Computed values

BEEF-vdW on rescaled rev-vdW-DF2 geometries predicts that one antimony atom incorporated on the zirconium sublattice of ZrSi2 at 4.6 Å below the silicon-terminated (021) face (axes c < a < b) (remark: the same calculation in rev-vdW-DF2 missed its lab check on pure metals; metastable, as a structure with a displaced host atom lies lower) has a Sb-on-Zr defect formation energy E_f (chemical potentials: gas-phase SbH3 − 3/2 H2 for Sb, elemental solid for Zr) of 3.64 eV. r²SCAN+rVV10 gives Hf0.5Zr0.5O2 (Pca2₁) ((001) film biaxially strained by -2%, one Hf16Zr16O64 SQS, P reversal in 32 f.u., lowest path found, path unconstrained) (remark: not checked against measurements; the path passes a structure below both polar states) a ferroelectric switching barrier of 30.4 meV per formula unit. DFT-HSE06 gives Sn at the S position (Sn_S) in 2H-molybdenum disulfide (each chemical potential set to the energy per atom of the pure element) (remark: not checked against measurements) a defect formation energy at mid-gap of 3.11 eV, an equilibrium charge state for a mid-gap Fermi level of -1 e, a defect formation energy at the valence band maximum (q = 0) of 3.20 eV, a defect formation energy at the valence band maximum (q = -1) of 3.83 eV and a defect formation energy at the valence band maximum (q = -2) of 4.86 eV. DLPNO-CCSD(T)/CBS//B3LYP-D4 plus ωB97M-V/SMD solvation gives In–N bond cleavage by aqueous HF in [In(OH)3–NH2]⁻ (a cluster model of InN in alkaline solution) (explicit solvation by 3 further H2O, 1 mol dm⁻³ etchant, mechanism in which the metal first coordinates the new ligand) (remark: this method missed its lab check; the change with temperature is unreliable; the metal has fewer neighbors than in many solids, so may react far more easily than its film; the metal may hold too few waters; ωB97M-V's barriers on metals are below measured ones) a decadic logarithm of the Eyring–Polanyi rate per bond in s⁻¹ at 80 °C with etchant at 1 mol dm⁻³ of 7.4. DFT-PBEsol predicts that the band of the antisymmetric deformation of CH3 bonded to N (4 modes per cell) at the reacting site after the step O-H* + SiMe2(NMe2)2 → O-SiMe2(NMe2)* + HNMe2 on (101) surface of α-cristobalite SiO2 with 4.9 Q³ silanols/nm² (1.6 nm² surface cell) (remark: such values missed their lab check in r2SCAN+rVV10; the product may have lower forms) has an intensity-weighted band centre (harmonic) of 1430 cm⁻¹. CCSD(T)//ωB97X-D3(BJ) gives the gas-phase dissociation ScHCl2 → ScCl2 + H (remark: not checked against measurements) a bond dissociation energy at 0 K of 3.27 eV. r²SCAN-D4//ωB97X-D3(BJ) gives the appearance of F⁺ from gaseous GeFI under electron impact (co-products: GeI + 2 e⁻) (remark: not checked against measurements) a thermochemical reaction threshold ΔE(0 K) of 22.80 eV. TASK on r²SCAN geometries predicts that InGaZnO4 (R3m) with Zr on 11.1% of the In sites (1.4×10²¹ cm⁻³) (crystal with Ga and Zn in separate layers, periodic array of neutral dopants, at the undoped r2SCAN lattice, no spin-orbit coupling) (remark: not checked against measurements) has a center of gravity of the zirconium d level in the conduction band referenced to the valence band maximum of 5.15 eV, a lower edge of the Zr d level in the conduction band relative to the VBM of 4.67 eV, a highest energy of the Zr d manifold in the CB relative to the VB edge of 6.01 eV, a Zr d-level filling in the conduction band of 0.0 % and a Zr-projected weight of the Zr d resonance in the conduction band of 63 %. HSE06 on r²SCAN geometries gives an O atom (bonded to 3 In; 3.89 Å from the defect) at interstitial H (charge -1; as a hydroxyl; nearest metals In at 2.6 Å, In at 2.7 Å, In at 2.7 Å, In at 2.8 Å and In at 2.9 Å) in amorphous form of In2O3 (remark: such values missed their lab check; a learned potential made the glass; it may ionize in a larger cell; metals trap two of the electrons, and in HSE06 such forms are almost never as stable as charge +1) an electric quadrupole coupling constant C_Q of the O-17 nucleus of 5.91 MHz. RPBE on r²SCAN geometries gives La interstitial in a-WN (initially placed in the largest voids and relaxed, averaged over sites) (remark: not checked against measurements; a learned potential made the glass) an E_sol vs. bulk La of -1.23 eV. r²SCAN-D4//PBE0-D3(BJ) gives gaseous ReCl3 (remark: a ground state's spin is unsure) an ET − EQ of 17.5 kJ/mol and an energy of the broken-symmetry singlet relative to the quintet of 37.7 kJ/mol. harmonic transition-state theory on r²SCAN+rVV10//rev-vdW-DF2 gives CHCHC(CHC)CHC(ads) → CCHC(CHC)CHC(ads) + H(ads) on the Co(0001) surface (remark: the same calculation in rev-vdW-DF2 missed its lab check on barriers; its magnetic state may differ from rev-vdW-DF2's) a log10(kf/s⁻¹) at 200 °C of 6.3, a log10(kf/s⁻¹) at 300 °C of 7.5, a log10(kf/s⁻¹) at 400 °C of 8.4 and a common logarithm of the rate constant of the back reaction in s⁻¹ per site, at 300 °C and unit coverages of 8.5. harmonic transition-state theory on rev-vdW-DF2 gives SiSiSi(ads) → Si2(ads) + Si(ads) on the Ir(211) surface (remark: this method missed its lab check on barriers; the barrier may be too low, as DFT didn't follow the whole path) a common logarithm of the rate constant of the back reaction in s⁻¹ per site, at 300 °C and unit coverages of 12.8. r²SCAN+rVV10//rev-vdW-DF2 predicts that the reaction CH3CCHC(CH3)O* → CH3CCHCCH3* + O* on Al/Ni-terminated NiAl(110) (remark: not checked against measurements) has a ΔrE for separately adsorbed species of -0.49 eV. PBE0-D3(BJ)//ωB97X-D3(BJ) gives the gas-phase dissociative electron attachment e⁻ + SiMe2(NC4H8) → SiMe2⁻ + NC4H8 (ligand: pyrrolidino) (remark: not checked against measurements) a thermochemical reaction threshold ΔE(0 K) of 2.38 eV. DFT-r2SCAN predicts that the (30-32)[1-210] symmetric tilt grain boundary in AlB2-type TiB2 (remark: not checked against measurements) has a grain-boundary energy γGB of 2.737 J m⁻² and an interfacial excess volume per unit area of 0.01 Å. LDA on r²SCAN+rVV10 geometries gives (001)-oriented polar orthorhombic Hf0.5Zr0.5O2 (space group Pca2_1) between short-circuited titanium-terminated TiN(111) electrodes (8 cation planes thick, ordered alloy, rock-salt TiN strained to fit the film, abrupt single-domain model, polarization counted from cubic fluorite, with 1/2 O added for each outermost cation at its top interface, at the bottom electrode) (remark: the same calculation in r2SCAN+rVV10 missed its lab check; includes any change in the interface's bonding) a change in electron barrier height on polarisation reversal (pointing away from the electrode minus towards it) of 0.28 eV. ωB97M-V//r²SCAN+rVV10 gives the reaction AlI* + 2 F* → Al vacancy + AlF2I(g) at a top Al atom (originally bonded to 3 F and 3 O) on fluorinated α-Al2O3(0001), with 10.2 F per nm² (in a rebuilt form of the surface, 1.37 nm² cell) (remark: not checked against measurements; the starting site has a lower form; the surface has many rebuilt forms, and lower ones may exist) a ΔE_des of the etch product of 4.70 eV. dielectric-dependent range-separated hybrid r²SCAN gives W on Se's site beside a vacancy of Se across the layer in free-standing monolayer 2H-WSe2 (remark: such values missed their lab check) a transition level ε(+1/+2) measured from the VBM of -0.20 eV, a transition level ε(+1/+2) measured down from the CBM of 2.78 eV, an ε(+2/+1) − E_vac of -5.97 eV, a transition level ε(0/+1) measured from the VBM of 0.66 eV, a donor ionization energy (0/+1) of 1.92 eV and an ε(+1/0) − E_vac of -5.11 eV. DFT-r2SCAN predicts that cubic tantalum nitride [Fm-3m, #225] (fully relaxed (111)[11-2] shear deformation) (remark: in r2SCAN the structure is unstable, or nearly so, even before it's strained) has a strain perpendicular to the slip plane at a shear strain of 1.4% of 0.0 %, a strain perpendicular to the slip plane at a shear strain of 3.5% of 0.0 %, a strain perpendicular to the slip plane at a shear strain of 7% of 0.4 %, a strain perpendicular to the slip plane at a shear strain of 8.8% of 0.9 %, a strain perpendicular to the slip plane at a shear strain of 9.6% of 1.3 % and a strain perpendicular to the slip plane at a shear strain of 10.5% of 1.9 %. LAK on r²SCAN geometries gives an O atom (bonded to 3 In; 3.28 Å from the defect) at interstitial H (charge -1; as a hydroxyl; nearest metals Zn at 2.4 Å, Zn at 2.4 Å, Zn at 2.5 Å, Zn at 2.5 Å and Ga at 2.6 Å) in low-density a-InGaZnO4 (ρ = 4.75 g/cm³) (remark: such values missed their lab check; a learned potential made the glass; it may ionize in a larger cell; metals trap two of the electrons, and in HSE06 such forms are almost never as stable as charge +1) an electric quadrupole coupling constant C_Q of the O-17 nucleus of 3.60 MHz. ωB97X-D3(BJ) predicts that the transition state of the gas-phase reaction HfCpCl3 + Si(NH2)4 → Hf(NH2)Cl3 + Si(NH2)3(cyclo[CHCHCHCHCH]) (singlet path, step 2 of 2; second reactant: a molecular model of an amino group; surface modeled: silicon nitride) (remark: another of the model's groups binds in the highest saddle, which may lie too low) has a Hf–C distance (bond broken in the reaction) of 3.00 Å, a bond order (Mayer) of the Hf–C bond broken on going from reactants to products of 0.32, a Si–N distance (bond broken in the reaction) of 2.79 Å, a bond order (Mayer) of the Si–N bond broken on going from reactants to products of 0.11, a separation of the hafnium and nitrogen atoms between which the reaction forms a bond of 2.09 Å and a Hf-N MBO (bond formed on reaction) of 0.98. HSE06 (partly with r²SCAN force constants) + T-matrix and Boltzmann transport gives Sn at the Si position (Sn_Si) in 3C-silicon carbide [F-43m, #216] (neutral, defect concentration 1 × 10²⁰ cm⁻³) (remark: the same calculation in r2SCAN missed its lab check; may not be converged in the phonon mesh; from a small supercell, whose images affect the defect strongly) a LTC at 300 K with a 20 nm boundary MFP of 31.8 W/(m·K), a LTC at 300 K with a 100 nm boundary MFP of 70.9 W/(m·K) and a LTC at 300 K with a 1000 nm boundary MFP of 113 W/(m·K). r²SCAN-D4/SMD//B3LYP-D4 predicts that the splitting of Si(OH)F2-OH at its Si-O bond by H3PO4 with water as the solvent (3 additional explicit H₂O, etchant at 1 mol L⁻¹, associative reaction path) (remark: this method missed its lab check) has a Gibbs energy change ΔG for forming the prereaction complex from the separated reactants at 25 °C of 6.7 kJ/mol, a Gibbs free energy change at 25 °C from the separated reactants to transition state 1 (Si-O bond-forming step) of 28.8 kJ/mol, a relative free energy ΔG of the adduct IM1 at 25 °C (separated reactants taken as zero) of 12.7 kJ/mol, a relative free energy at 25 °C of the adduct formed as the second intermediate, with the sum of the isolated reactants set to zero of 24.4 kJ/mol, a relative free energy ΔG of the adduct INT3 at 25 °C with the separated reactants as reference of 25.5 kJ/mol and a Gibbs energy ΔG of the Si–O bond-breaking transition state TS3 at 25 °C referenced to infinitely separated reactants of 29.0 kJ/mol. LC-ωPBE-D3(BJ)/SMD//B3LYP-D4 predicts that the aqueous-phase conversion of Hf(OH)3(OHfF(OH)2) and H3PO4 into P(O)(OH)2(OHfF(OH)2) and Hf(OH)4 (pure water as a continuum only, non-dissociated solutes at 1 mol/L) (remark: checked against only a few measurements) has a reaction free energy at 25 °C of -17.9 kJ/mol. rev-vdW-DF2 gives the conversion of adsorbed H2O and adsorbed iodine into adsorbed HI and adsorbed OH on Mo(110) (remark: not checked against measurements) a ΔrE for separately adsorbed species of 1.01 eV. r²SCAN+rVV10//rev-vdW-DF2 predicts that H–I bond cleavage in adsorbed HI, leaving H* and I*, on Al3Ta(110) with Al termination (remark: the same calculation in rev-vdW-DF2 missed its lab check; no saddle, as the path falls straight to the products; the top lies below the separated reactants or products) has an E_max(proposed path) − E(adsorbed reactant) of -0.02 eV and a barrier along the proposed path, relative to the gas-phase reactant of -0.33 eV. ωB97M-V//ωB97X-D3(BJ) predicts that gaseous GaMeCl2 (name: dichloro(methyl)gallium) has an energy of the relaxed cation relative to the cation at the neutral geometry of -0.74 eV. r²SCAN+rVV10 on rescaled rev-vdW-DF2 geometries gives one sulfur atom substituting for silicon in the uppermost plane of the silicon-terminated (112) face of tetragonal MoSi2 (relaxed S position: off-site) (remark: the same calculation in rev-vdW-DF2 missed its lab check on pure metals) an E_f(S_Si) referenced to H2S(g) − H2(g) and solid Si of -0.69 eV and an impurity segregation energy, E(this site) − E(same site type 4.4 Å deep) of -1.76 eV. DFT-r2SCAN gives an O atom (bonded to 1 In and 3 Zn; 2.67 Å from the defect) at an O vacancy holding one H (charge +1; as H on metal; the missing O was bonded to 2 In and 2 Zn; nearest metals Zn at 1.8 Å, Zn at 2.3 Å, In at 2.5 Å, In at 2.6 Å and Zn at 2.8 Å) in In-Zn-O in the amorphous phase (In:Zn at. ratio 1:3) (remark: such values missed their lab check; a learned potential made the glass; the sign means little, as η is near 1) an electric quadrupole coupling constant C_Q of the O-17 nucleus of -2.18 MHz and a quadrupole asymmetry parameter η of 0.94. r²SCAN ΔSCF predicts that an O atom (neighbours Ga at 1.87 Å (which has 4 O), Ga at 2.05 Å (5 O), In at 2.10 Å (5 O)) in In-Ga-O in the amorphous phase (In:Ga at. ratio 3:1) (no defects, quench #2) (remark: not checked against measurements; a learned potential made the glass) has an O 1s core-level shift (CLS) from the mean O binding energy in the pristine film of 0.20 eV. HSE06-D3(BJ)//r²SCAN+rVV10 predicts that the etch step (*Si)GeBr3 + H2O(g) → *SiH + GeBr3(OH)(g) (H2O breaking the last Ge-Si back bond) on H-terminated Si(111) (one H per surface Si atom) (cell area 1.15 nm²) (remark: its k-points omit Γ, so the gap may be too wide) has a theoretical Eg of the thin slab before reaction, surface states included of 1.85 eV, a pre-reaction highest occupied energy level of the slab with respect to vacuum of -5.91 eV, a position of the slab's lowest empty level prior to reaction, with the vacuum level set to zero of -4.06 eV, a theoretical gap between the highest occupied and lowest unoccupied levels of the thin slab at the TS, including surface states of 1.03 eV, a theoretical thin-slab band gap including surface states after the reaction step and removal of any gaseous product of 1.85 eV and a vacuum-referenced energy of the slab's highest occupied state after reaction and desorption of any volatile product of -5.27 eV.